[GGA-PBEsol] Ta2Co (space group I4/mcm, no. 140), Pb(Co) defect, site fraction 1/8: average DOS within approximately ±0.4 eV of the Fermi level = 0.940 states/eV per atom
[GGA-PBEsol] LiCdInTe2Se (space group P1): bulk elastic modulus = 30 GPa
[HSE06 hybrid DFT] Ta8Au (space group I4/mmm, no. 139), (001) facet, d_slab = 6.8 Å: average DOS within approximately ±0.2 eV of the Fermi level = 0.672 states/eV per atom
[HSE06 hybrid DFT] Ta2O5 (space group Cmmm, no. 65), Ce(Ta) defect, site fraction 1/12 (remark: doubtful: it includes the strain energy of another functional's geometry): substitution energy = 2.38 eV
[GGA-PBEsol] In2Ga2AlN5 (space group Cm, no. 8), C(N) defect (next to 2 Ga and 2 In), site fraction 1/25: total spin moment m_s of the cell = 1 Bohr magnetons, largest atomic spin magnetic moment = 0.306 Bohr magnetons
[r2SCAN meta-GGA] Hf3Co2Cu3 (space group P-62m, no. 189): average DOS within approximately ±0.4 eV of the Fermi level = 0.699 states/eV per atom
[GGA-PBEsol] Zn5SSe3Te (space group R3m, no. 160): bulk elastic modulus = 63 GPa
[OFR2] Y3ZrO (space group Pm-3m, no. 221), neutral V(O) defect, vs. pure elements, 40 atoms/cell (remark: doubtful: it includes the strain energy of another functional's geometry): ΔE_f = 5.94 eV
[HSE12s] HfSn2S4Se2 (space group C2/m, no. 12): calculated minimum direct band gap = 1.537 eV
[N12] Fr4OCl2 (space group I4/mmm), (100) surface, 5.8 Å film: E_vac − E_CBM = 1.33 eV
[vdW-DF-C09] molybdenite (MoS2) (space group P6_3/mmc, no. 194): calculated widest gap in the density of states around E_F = 0.754 eV, calculated energy gap between occupied and unoccupied states = 0.754 eV
[r²SCAN+rVV10] Hf3Fe2Ni (space group P4/mmm, no. 123), Co(Ni) defect, site fraction 1/4: average DOS within approximately ±0.4 eV of the Fermi level = 0.679 states/eV per atom
[r2SCAN meta-GGA] Sc6MnGa5 (space group Immm), (001) surface, 13.9 Å film: average DOS within approximately ±0.2 eV of the Fermi level = 0.381 states/eV per atom
[r2SCAN meta-GGA] CaPtAl (space group Pnma), (100) surface, 14.2 Å film: electron work function = 4.09 eV
[HSE06 hybrid DFT] zinc-blende BeTe: calculated widest gap in the density of states around E_F = 2.759 eV, calculated energy gap between occupied and unoccupied states = 2.759 eV; vs experiment: band gap = 2.8 eV
[r²SCAN+rVV10] Y4PdNi (space group C2/c, no. 15), (001) facet, d_slab = 5.1 Å: average DOS within approximately ±0.2 eV of the Fermi level = 0.974 states/eV per atom
[HISS] LaPtI, two-dimensional (2D) nanosheet: calculated widest gap in the density of states around E_F = 1.478 eV, calculated energy gap between occupied and unoccupied states = 1.478 eV
[HSE06 hybrid DFT] Na2GeHfSe4 (space group P2/m), neutral Ge-on-Hf antisite, 32-atom cell, from the pure elements (remark: doubtful: it includes the strain energy of another functional's geometry): ΔE_f = 4.71 eV
[SCAN+rVV10] Cu2HgGeSTe3 (space group Cm), (010) surface, 4.2 Å film: E_vac − E_CBM = 4.52 eV
[DFT-LDA] CdSnZnO3 (space group P2_1/m, no. 11) (remark: doubtful): directionally averaged hole effective mass (harmonic mean) = 0.930 m_0
[GGA-PBEsol] Ca3Zn2Si4 (space group C2/m, no. 12), (010) facet, d_slab = 6.1 Å (remark: doubtful: the cell's symmetry or starting geometry may have kept it from a lower structure): E_surf = 1.14 J/m^2
[PBEsol+D3] Ba4Bi2O (space group P2_1/m, no. 11), neutral V(Bi) defect (11-fold site), vs. pure elements, 28 atoms/cell (remark: doubtful: it includes the strain energy of another functional's geometry): ΔE_f = 4.31 eV
[HSE06 hybrid DFT] SnGe5 (space group P2_1, no. 4), In(Ge) defect (site 5 of 5), site fraction 1/20: calculated widest gap in the density of states around E_F = 0.226 eV, calculated energy gap between occupied and unoccupied states = 0.000 eV
[BLYP] La4Cu2O (space group I4/mmm, no. 139): average DOS within approximately ±0.2 eV of the Fermi level = 0.812 states/eV per atom